We ran transition-state theory on r²SCAN+rVV10 on one Xe atom in amorphous sp²-bonded BN (at one cell's bottleneck, in a ring of 8 B and 8 N atoms, centred 2.3 Å from the nearest atom of the undisturbed glass, closest contact Xe to B 2.69 Å) (remark: not checked against measurements; the glass is a bond-switching model; uncertain by an order of magnitude or more; a real film may be far more permeable) and found that its decimal logarithm of the permeability P (mol m⁻¹ s⁻¹ Pa⁻¹) of that simulation cell in the dilute-gas limit at 25 °C is -88.2, its decimal logarithm of the permeability P (mol m⁻¹ s⁻¹ Pa⁻¹) of that simulation cell in the dilute-gas limit at 200 °C is -61.1 and its decimal logarithm of the permeability P (mol m⁻¹ s⁻¹ Pa⁻¹) of that simulation cell in the dilute-gas limit at 400 °C is -47.3.
When the nitrogen-on-oxygen substitutional defect in amorphous indium-gallium-zinc oxide (In:Ga:Zn molar ratio of 3:1:2) (O position, pre-defect bond distances (Å): 1.85 (Ga), 2.02 (Zn), 2.05 (Zn), 2.11 (In)) is calculated with HSE06 (remark: a learned potential made the glass; not checked against measurements, and a related check on crystals missed; a single hole may be bound too weakly; one site in one model; includes a lasting rearrangement of the glass), the donor ionization energy (1+/0) is 0.12 eV and the transition level ε(1+/0) measured from the VBM is 2.03 eV.
When gaseous BMeBr2 (name: dibromo(methyl)borane) is calculated with PBE0-D3(BJ)//ωB97X-D3(BJ) (remark: not checked against measurements), the EA_ad is 0.44 eV and the vertical detachment energy of the anion is 1.50 eV.
We ran r²SCAN+rVV10 on SiH2(NEt2)2 adsorbed on amorphous InGaZnO4 with 6.9 OH per nm² (molecular adsorption, coverage 0.43 nm⁻²) (remark: one small patch, and a learned potential made the glass; the surface is metastable, as it has a lower form; at best metastable, as a reacted form is lower in r2SCAN+rVV10; a bond of the surface opens) and found that its shortest N(adsorbate)-Ga(surface) bond length is 1.99 Å, its shortest Si(adsorbate)-O(surface) bond length is 1.71 Å, its largest-magnitude change in Si-N bond length on adsorption (signed) is 0.275 Å, its largest-magnitude change in C-N bond length on adsorption (signed) is 0.042 Å and its largest-magnitude change in Si-H bond length on adsorption (signed) is 0.042 Å.
When N on O's site in amorphous Ga-Zn oxide (Ga:Zn = 2:1) (at an O site originally bonded to Ga at 1.85 Å, Ga at 1.92 Å, Zn at 2.20 Å, Zn at 2.24 Å) is calculated with DD-PBE0 (remark: a learned potential made the glass; not checked against measurements, and a related check on crystals missed; a single hole may be bound too weakly; one site in one model; may include the glass's own relaxation), the donor ionization energy (1+/0) is 2.19 eV, the transition level ε(0/1-) measured down from the CBM is 1.90 eV, the transition level ε(1+/0) measured from the VBM is 2.43 eV and the acceptor ionization energy (0/1-) is 2.72 eV.
We ran HSE06 on a Zn atom (bonded to 5 O at 1.96 to 2.26 Å; 2.2 Å into the amorphous InGaZn4O7 from the interface) in a stack of a-HfO₂/a-InGaZn₄O₇ stack (remark: one small model of the interface) and found that its IAO-derived net atomic charge q(Zn) in the ground state is 1.51 e.
When a C atom (bonded to 2 H and 2 C; one of 2 alike) of intact adsorbed (benzene)(1,3-cyclohexadiene)ruthenium on Mo(110), with half a layer of O in threefold hollows (2×1) (coverage 0.89 per nm²) is calculated with r²SCAN ΔSCF on r²SCAN+rVV10 geometries (remark: its lab check passed, but had no case like this; partly dissociated, with a bond stretched by over 18%; at best metastable, as a reacted form is lower; the hole is probably overscreened in this small cell; a charge-transfer final state, so the main line may lie higher), the C 1s binding energy (referenced to the Fermi level, calibrated to one measured line) is 284.95 eV.
We ran harmonic transition-state theory on optB88-vdW//rev-vdW-DF2 on the elementary step Ti(HI)NI₂* → TiNI₂* + HI* on TiN(100) with mixed N/Ti termination (remark: the same calculation in rev-vdW-DF2 missed its lab check on barriers; a bond is so stretched that an adsorbate may be little more than its pieces) and found that its 200 °C forward rate constant, log10(k/s⁻¹) is 10.2, its 300 °C forward rate constant, log10(k/s⁻¹) is 10.6 and its 400 °C forward rate constant, log10(k/s⁻¹) is 10.9.
When interstitial C in wurtzite AlN (P63mc) (charge 0, spin 1, about Cs symmetry, nucleus: Al with 4 N at 1.92 to 1.96 Å, 2.49 Å from the atom with the most spin) is calculated with HSE06 (remark: the ground state is unsure), the ²⁷Al C_Q is 4.73 MHz, the EFG asymmetry parameter η is 0.15, the Voronoi spin population of the atom is 0.024 electrons, the s-projected spin magnetization within the atom's PAW sphere is -0.001 electrons, the p-projected spin magnetization within the atom's PAW sphere is 0.003 electrons and the d-projected spin magnetization within the atom's PAW sphere is 0.005 electrons.
When hydroxyl-terminated cubic bixbyite Y₂O₃(111) carrying 3.1 bridging OH groups per nm², after 1.0 OH groups per nm² were each replaced by one Cl (surface unit cell of 1.94 nm²) is calculated with r²SCAN+rVV10 (remark: from a provisional projection), the mean ICOHP per Cl–Y bond, added Cl with 3 Y neighbours is -1.97 eV and the mean ICOBI per Cl–Y bond, added Cl with 3 Y neighbours is 0.29.
We ran scalar-relativistic ωB97M-V on an isolated neutral Zr–Au atom pair (energies in the center-of-mass system, collision at zero impact parameter, lowest state found) (remark: not checked against measurements) and found that its closest-approach distance at 1 eV is 1.993 Å, its closest-approach distance at 3 eV is 1.892 Å, its closest-approach distance at 10 eV is 1.697 Å, its closest-approach distance at 30 eV is 1.467 Å, its closest-approach distance at 100 eV is 1.200 Å and its closest-approach distance at 300 eV is 0.965 Å.
When the reaction Mo(CO)6 → MoC6O6(NH2)* (in which the surface's Si-N bond parts, with what it took from the surface in brackets) at a full inhibitor layer of 1,2,4-triazole (bound by triazole + NH2* → C2H2N3* + NH3; 3.4 per nm²), less one molecule per cell, on NH₂/NH-terminated amorphous Si₃N₄ (4.3 NH₂/nm², 4.3 NH/nm²) (supercell area 1.16 nm², p_gas = 10 Pa) is calculated with transition-state theory on optB88-vdW//r²SCAN+rVV10 (remark: not checked against measurements; its edge-sharing tetrahedra may be unusually reactive; one patch of a glass that a learned potential made; the slab has a lower form; with estimated vibrations), the log k (base 10, k in s⁻¹) for the surface reaction from the adsorbed state at 250 °C is -8.1.
We ran ωB97M-V/C-PCM//B3LYP-D4 on the cleavage of the Si–O bond by aqueous OH⁻ in the Si(OH)₃-OSi(OH)₃ cluster model of SiO₂ (explicit solvation by 3 further H2O, 1 mol dm⁻³ etchant, by an associative mechanism) (remark: this method missed its lab check) and found that its effective activation Gibbs energy at 25 °C (maximum rise above the lowest preceding minimum, reactants included) is 46.2 kJ mol⁻¹ and its decadic logarithm of the Eyring–Polanyi rate per bond in s⁻¹ at 25 °C with etchant at 1 mol dm⁻³ is 4.7.
When In–N bond cleavage in In(OH)₂(H₂O)-NH₂ (a cluster model of InN) by HF in aqueous solution (3 extra explicit H2O, [etchant] = 1 M, incoming ligand coordinates to the metal first) is calculated with ωB97M-V/SMD//B3LYP-D4 (remark: this method missed its lab check; the change with temperature is unreliable; the metal has fewer neighbors than in many solids, so may react far more easily than its film; the metal may hold too few waters; ωB97M-V's barriers on metals are below measured ones), the effective activation Gibbs energy at 80 °C (maximum rise above the lowest preceding minimum, reactants included) is 50.3 kJ mol⁻¹ and the decadic logarithm of the Eyring–Polanyi rate per bond in s⁻¹ at 80 °C with etchant at 1 mol dm⁻³ is 5.4.
We ran LAK on r²SCAN geometries on a Zn atom (bonded to 5 O; 3.16 Å from the defect) at an O vacancy holding two H (charge +2; as one H on metal and a hydroxyl; the missing O was bonded to 2 In and 2 Zn; nearest metals Zn at 1.9 Å, In at 2.0 Å, In at 2.3 Å, Zn at 3.0 Å and Zn at 3.5 Å) in amorphous In-Zn-O with In:Zn = 1:2 (remark: such values missed their lab check; a learned potential made the glass) and found that its zinc-67 quadrupolar coupling C_Q is -15.3 MHz.
When the reaction O-H* + HfCl4 → O-HfCl3* + HCl at a full inhibitor layer of ethanol (bound by EtOH + OH* → C2H5O* + H2O; 4.7 per nm²), less one molecule per cell, on amorphous Ta₂O₅ surface with an OH density of 4.7 nm⁻² (supercell area 1.27 nm², p_gas = 10 Pa) is calculated with transition-state theory on optB88-vdW//r²SCAN+rVV10 (remark: not checked against measurements; one patch of a glass that a learned potential made; the slab has a lower form; with estimated vibrations), the log₁₀ of the net reaction rate per surface site (s⁻¹) at 150 °C, side reactions ignored is 4.2, the log₁₀ of the net reaction rate per surface site (s⁻¹) at 250 °C, side reactions ignored is 4.1 and the log₁₀ of the net reaction rate per surface site (s⁻¹) at 350 °C, side reactions ignored is 4.1.
When an intermediate minimum on the potential energy surface for the gas-phase ligand exchange TiI₄ + Al(CH₃)₃ → Ti(CH₃)I₃ + Al(CH₃)₂I (in the singlet state, with the new bonds and those yet to be cleaved) is calculated with ωB97X-D3(BJ), the Al-I bond distance (bond that forms during the reaction) is 2.57 Å and the Al-I Mayer bond order (bond formed by the reaction) is 0.64.
When MoO2Cl2 adsorbed on a full inhibitor layer of pinacolborane (bound by HBpin + H* → BC6H12O2* + H2; 2.8 per nm²), less one molecule per cell, on amorphous SiO₂ surface with an OH density of 4.1 nm⁻² (1.45 nm² surface unit cell) is calculated with transition-state theory on optB88-vdW//r²SCAN+rVV10 (remark: not checked against measurements; one patch of a glass that a learned potential made; the slab has a lower form; with estimated vibrations), the activation energy for molecular desorption from the Arrhenius equation at 400 °C is 0.63 eV, the log10 of the molecular desorption rate constant in s⁻¹ at 250 °C is 10.3, the log10 of the molecular desorption rate constant in s⁻¹ at 400 °C is 11.7 and the log10 of the molecular desorption rate constant in s⁻¹ at 550 °C is 12.5.
We ran r2SCAN on cubic copper (Fm3̄m, #225) (under (110)[11̄0] shear, all other stress components relaxed) and found that its normal strain ε_n across the shear plane at γ = 1.4% is 0.0 %, its normal strain ε_n across the shear plane at γ = 3.5% is -0.2 %, its normal strain ε_n across the shear plane at γ = 7% is -0.5 %, its normal strain ε_n across the shear plane at γ = 10.5% is -1.1 %, its normal strain ε_n across the shear plane at γ = 12.2% is -1.5 % and its normal strain ε_n across the shear plane at γ = 14% is -1.9 %.
We ran rev-vdW-DF2 on the reaction ScCl* → Sc* + Cl* on Sc/Si-terminated ScSi(010) (axes c < a < b) (remark: the program warned about an electronic state) and found that its TS Sc···Cl distance (bond cleavage) is 3.53 Å, its ν_imag of the transition state (magnitude, slab frozen) is 84 cm-1, its net charge on the adsorbate at the saddle point (Bader partitioning) is -0.42 e and its ZPVE correction to the forward barrier height is -0.01 eV.
We ran BEEF-vdW on rescaled rev-vdW-DF2 geometries on a substitutional Ni impurity at a lattice site 2.2 Å beneath the (111) surface of Rh (remark: the same calculation in rev-vdW-DF2 missed its lab check on pure metals) and found that its formation energy of substitutional Ni with respect to elemental solid Rh and ferromagnetic bulk Ni is 0.15 eV and its impurity segregation energy, E(this site) − E(same site type 4.3 Å deep) is -0.12 eV.
When F on As's site in zinc-blende GaAs (F-43m) (neutral, F relaxed off the site, like an interstitial beside a vacancy, 1e20 defects/cm³) is calculated with HSE06 (partly with r²SCAN force constants) + T-matrix and Boltzmann transport (remark: the same calculation in r2SCAN missed its lab check), the lattice thermal conductivity κ_L at 200 K is 27.3 W/m-K, the lattice thermal conductivity κ_L at 400 K is 16.8 W/m-K and the lattice thermal conductivity κ_L at 600 K is 12.4 W/m-K.
We ran PBEsol on zinc blende ZnO with uncompensated vacancies on 6.25% of the O sites (stress-free, Zn48O45 cell) (remark: not checked against measurements) and found that its lattice parameter a is 4.503 Å.
We ran PBEsol on rescaled r²SCAN geometries on a self-supporting film (orientation (111), thickness 0.78 nm) of cubic AlIr (Pm3̄m, #221) (9-layer slab, Al-terminated on both sides) (remark: this method missed its lab check on elements' work functions) and found that its work function is 4.71 eV.
We ran rev-vdW-DF2//r²SCAN+rVV10 on the etch step HBr(g) → Br (on 1 Ga) + H (on 1 OH) (HBr splitting its H-Br bond, starting over Ga and O) on hydroxylated β-Ga2O3(010), with 5.8 terminal OH and 5.8 bridging OH per nm² (1.37 nm² supercell) (remark: not checked against measurements) and found that its adsorption energy of the pre-reaction complex (negative if exothermic) is -0.29 eV, its ΔE_rxn from isolated reactants to product is -1.11 eV and its energy of the same dissociation (from the separated reactants to its lowest product found, which may be bonded otherwise than in the equation) is -1.25 eV.
We ran optB88-vdW//rev-vdW-DF2 on WO(OH)Cl₂_ads → WO₂Cl₂_ads + H_ads on silicon-terminated tetragonal WSi₂(112) (remark: the same calculation in rev-vdW-DF2 missed its lab check; the surface itself rearranges) and found that its E_a from the adsorbed reactant is 0.74 eV.
We ran r2SCAN on a P atom occupying a C lattice site in 4H-silicon carbide (4H polytype, charge +1, on the C site with 4 Si at 1.89 Å, atom: Si with 3 C at 1.85 Å and 1 P at 2.15 Å, 2.1 Å from the defect) and found that its ground-state q_Bader(Si) is 2.69 e and its Si Bader charge variation ΔQ with respect to the perfect lattice is -0.05 e.
When an O atom (bonded to 4 In at 2.09 to 2.28 Å) in amorphous In₂O₃ (defect-free, melt-quenched sample 4) is calculated with LAK on r²SCAN geometries (remark: such values missed their lab check; a learned potential made the glass), the ¹⁷O QCC (C_Q) is -0.54 MHz.
We ran r2SCAN on a Si dangling bond (backed by three Si) near the interface of HfO2/SiO2 on Si(001) (0.6 Å into the Si from interface 1, the upper (001) face of Si against SiO2) (remark: one site in one model; one charge is only metastable; the same calculation in HSE06 failed its lab check) and found that its E_t − E_v (+1/0), Si is -0.15 eV.
We ran rev-vdW-DF2 on the elementary step Co(CO)₂* → Co(CO)* + CO* on CoSi₂(110) with mixed Co/Si termination (remark: this method puts whole depositions too far uphill) and found that its reaction energy at infinite separation of the adsorbed species is -1.37 eV.
When Zr-doped tetragonal HfO₂ (P42/nmc, 50% cation substitution) with dopants sequentially filling adjacent cation planes perpendicular to the a axis of the polar phase (Hf₁₆Zr₁₆O₆₄ supercell, cell shape and volume relaxed to zero stress) is calculated with LDA (remark: the same calculation in r2SCAN+rVV10 missed its lab check), the E − E_Pca2_1 is 39.4 meV per formula unit.
When Y/Nb co-substituted Pca2₁ ZrO₂ (Y on 6.25% of cation sites, Nb on 6.25% of cation sites) (zero stress, single Zr₂₈Y₂Nb₂O₆₄ SQS, homogeneous polarization switching via Pbcm, O ions crossing the cation planes) is calculated with HSE06 on r²SCAN+rVV10 geometries (remark: not checked against measurements), the ferroelectric switching barrier is 155.2 meV per formula unit.